Compound  Space group  System  Functional  Remark  Result
bilayer of WSSe (S-W-Se from the bottom) on WSSe (Se-W-S from the bottom) in AbA AbA stacking  -  sites lettered from the bottom, anions in capitals  r2SCAN+rVV10  not checked against measurements  energy relative to AbA BcB stacking 71.72 meV per unit cell; interlayer spacing between the facing atomic planes 3.718 Å
MoO2I + I⁺ + 2e⁻ channel in the electron ionization of gas-phase MoO2I2  -  -  PBE0-D3(BJ)//ωB97X-D3(BJ)  not checked against measurements; includes a large, rough spin-orbit shift  thermochemical threshold energy at 0 K 13.29 eV
titanium trialuminide (TiAl3)  I4/mmm, #139  vacancy-assisted Ta migration, on Al's site, paired with a vacancy of Al  optB86b-vdW on r2SCAN geometries  not checked against measurements; a lower, disordered structure isn't counted; the host rearranges differently round the pair and the lone vacancy  solute-vacancy binding energy (positive if they attract) 0.37 eV
amorphous mixed oxide of indium, gallium and zinc in the atomic proportions 4:1:1  -  O atom (of those within 4 Å) whose 1s level changes most at interstitial H (charge -1)  LAK ΔSCF on r2SCAN geometries  not checked against measurements; a learned potential made the glass; some sites aren't minima in HSE06; some sites include a lasting rearrangement of the glass; most sites probably have a lower form  scatter (1σ) of the core-level O 1s binding-energy shift (over 16 sites) 0.40 eV
bare non-crystalline InGaZnO4  -  C atom (bonded to 3 H and N; one of 10 alike) of intact adsorbed Ta(NMe2)5, coverage 0.86 per nm²  HSE06 ΔSCF on r2SCAN+rVV10 geometries  its lab check passed, but had no case like this; one small patch, and a learned potential made the glass; partly dissociated, with a bond stretched by over 18%; at best metastable, as a reacted form is lower; a bond of the surface opens  core-level C 1s binding energy (from the vacuum level of the adsorbate-free surface, calibrated to one measured line) 291.23 eV
the reaction TiCl4* → TiCl3* + Cl* on Si-terminated C54-TiSi2(111) precovered with 17.6 Ti per nm²  -  1.36 nm² cell  rev-vdW-DF2  this method missed its lab check on clean surfaces' barriers; it may split as it lands; the program warned about an electronic state  activation barrier from the adsorbed reactant 0.19 eV
clean TiN(100) surface  -  C atom (bonded to 4 C) of intact adsorbed tBuCOOH, coverage 0.86 per nm²  r2SCAN on r2SCAN+rVV10 geometries  at best metastable, as a reacted form is lower; the hole is probably overscreened in this small cell  Bader charge of C (with the core hole, counting its charge) -0.95 e; adsorbate's gain of Bader electrons with the core hole (which overstates the charge transfer) 0.47
m-zirconia  -  Pt_Zr center, charge 0, atom: O with 3 Zr at 2.07 to 2.13 Å, 2.9 Å from the defect  HSE06 ΔSCF on r2SCAN geometries  such values missed their lab check  core-level O 1s binding-energy shift (relative to the same site in the perfect crystal) -0.71 eV; core-level O 1s binding-energy shift (relative to the mean over O's sites in the perfect crystal) -0.46 eV
reaction SiCl4(g) + SiH2Cl2(g) → SiHCl2SiCl3(g) + HCl(g)  -  -  r2SCAN-D4//ωB97X-D3(BJ)  not checked against measurements  reaction enthalpy at 298 K 90.4 kJ/mol
gas-phase dissociation SnMe2I2 → SnMeI2 + CH3  -  -  PBE0-D3(BJ)//ωB97X-D3(BJ)  not checked against measurements  bond dissociation energy at 0 K 2.68 eV
bare Ru(0001)  -  C atom (in C2H6ClSi; bonded to 3 H and Si) of reacted SiMe2Cl2 (split into C2H6ClSi (on Ru) and Cl (on Ru)), coverage 0.99 per nm²  r2SCAN on r2SCAN+rVV10 geometries  other products may be lower  Bader charge of C (ground state) -0.71 e; Bader charge of C (with the core hole, counting its charge) -1.39 e; adsorbate's gain of Bader electrons with the core hole (which overstates the charge transfer) 0.67
diamond cubic silicon  Fd-3m, #227  (Al_Si + F_i) complex, charge 0, atom: Si with 1 F at 1.69 Å and 3 Si at 2.33 Å, 1.7 Å from the defect  HSE06 ΔSCF on r2SCAN geometries  such values missed their lab check; one k-point can split like atoms by about 0.3 eV; the frozen core may make Si's shifts 10 to 20% too large  core-level Si 2p binding-energy shift (relative to the perfect crystal) 1.33 eV
coherently strained Ni on Al(100)  -  2 monolayers  r2SCAN+rVV10  -  work function 4.61 eV; shortest distance from the first layer to substrate Al 2.44 Å; magnitude of the top layer's Hirshfeld spin moment per atom 0.89 μB; top layer's d-band centre relative to the Fermi level -1.56 eV
amorphous mixed oxide of indium, gallium and zinc in the atomic proportions 2:1:1  -  O atom (bonded to 3 In; 3.20 Å from the defect) at interstitial H (charge -1; as H on metal; nearest metals In at 1.8 Å, In at 2.3 Å, Zn at 2.4 Å, Zn at 3.0 Å and Zn at 3.1 Å)  HSE06 on r2SCAN geometries  such values missed their lab check; a learned potential made the glass; usually not the lowest form at this charge  quadrupole coupling C_Q of ¹⁷O 4.86 MHz
interstitial H in non-crystalline Ga-Zn oxide of metal ratio Ga:Zn = 5:1  -  174-atom sample no. 2  HSE06 (relaxed in HSE06)  a learned potential made the glass; not checked against measurements; the RPA puts such levels lower in energy  transition level below conduction band (+1/-1, between each charge's most stable site, counting only the hydride at -1) -0.10 eV; transition level below conduction band (+1/-1, between each charge's most stable site) 0.08 eV
silicon carbide (SiC)  P63mc, #186  shear displacement of 1/3[2-1-10] across the (0001) slip plane, 4H polytype, in the shuffle set, under 2% tensile biaxial strain in the plane  PBEsol on r2SCAN geometries  not checked against measurements  unstable stacking fault energy (relaxed only along the normal) 3918 mJ/m²
LaPt5  P6/mmm  r2SCAN structure  r2SCAN + Boltzmann transport with a constant mean free path  this method missed its lab check; the bands' parts of the mean Hall coefficient nearly cancel, so unequal scattering could change even its sign; so anisotropic that a polycrystal's value can lie far from the mean  apparent carrier density from the size of the mean Hall coefficient at 295 K 6.40 ×10²² cm⁻³; Hall mobility at 295 K per nm of mean free path 0.906 cm²/(V s)
OH-terminated amorphous HfO2 (6.7 OH nm⁻²)  -  reaction O-H* + PH3 → O-PH2* + H2, 1.19 nm² cell  optB88-vdW//r2SCAN+rVV10  r2SCAN+rVV10 missed its lab check on barriers; a lower path may exist; one patch of a glass that a learned potential made  activation barrier (from the adsorbed state) 2.48 eV; transition-state energy (relative to the separated reactants) 1.87 eV
SrPdIn4  Cmcm  r2SCAN structure, axes a < c < b  PBEsol + Boltzmann transport with a constant mean free path  the same calculation in r2SCAN missed its lab check; a component's sign depends on the scattering that is assumed  ordinary weak-field Hall coefficient at 295 K (negative if electron-like) (field along a) -0.649 ×10⁻¹⁰ m³/C; ordinary weak-field Hall coefficient at 295 K (negative if electron-like) (field along b) 1.23 ×10⁻¹⁰ m³/C; ordinary weak-field Hall coefficient at 295 K (negative if electron-like) (field along c) 2.41 ×10⁻¹⁰ m³/C; ordinary weak-field Hall coefficient at 295 K (negative if electron-like) (averaged over directions) 0.999 ×10⁻¹⁰ m³/C
CaPd2Ge2  I4/mmm, #139  r2SCAN structure  LAK  -  mean Fermi velocity 6.88 ×10⁵ m/s
amorphous mixed oxide of indium, gallium and zinc in the atomic proportions 1:1:4  -  Ga atom (bonded to 4 O; 2.38 Å from the defect) at an O vacancy (charge +2; the missing O was bonded to 2 In, 1 Ga and 1 Zn; nearest metals In at 1.9 Å, Zn at 2.0 Å, Ga at 2.4 Å, In at 2.6 Å and Zn at 3.2 Å)  r²SCAN  such values missed their lab check; a learned potential made the glass  quadrupole coupling C_Q of ⁷¹Ga 31.8 MHz; field-gradient asymmetry η 0.57
amorphous SiO2 with 4.1 F atoms/nm²  -  C atom (in C4H8O; bonded to H, O and C, and to O of the surface) of reacted butanal (inserted into a surface Si-O bond), coverage 0.69 per nm²  r2SCAN+rVV10  one small patch, and a learned potential made the glass; the surface is metastable, as it has a lower form; other products may be lower  bond length C-H 1.10 Å; bond length C-O 1.41 Å; bond length C-C 1.51 Å; bond length C-O (to the surface) 1.41 Å; height above the adsorbate-free surface's top heavy atom -0.9 Å
gas-phase dissociation Zr(MeCp)(OMe)⁺ → Zr(OMe)⁺ + MeCp  -  -  ωB97M-V//ωB97X-D3(BJ)  not checked against measurements  dissociation energy at 0 K 4.88 eV
rutile TiO2 with 1 Al for Ti and 1 Ta for Ti in 8 formula units  -  lowest arrangement found, (001) film at 0% biaxial strain, space group Cm, the ideal rutile cell's axes a ≤ b  PBEsol on r2SCAN+rVV10 geometries  not checked against measurements  mean Born effective charge of Ta along a 7.09 e; mean Born effective charge of Ta along b 7.09 e; mean Born effective charge of Ta along c 8.60 e; mean Born effective charge of O along a -2.90 e; mean Born effective charge of O along b -2.90 e; mean Born effective charge of O along c -3.40 e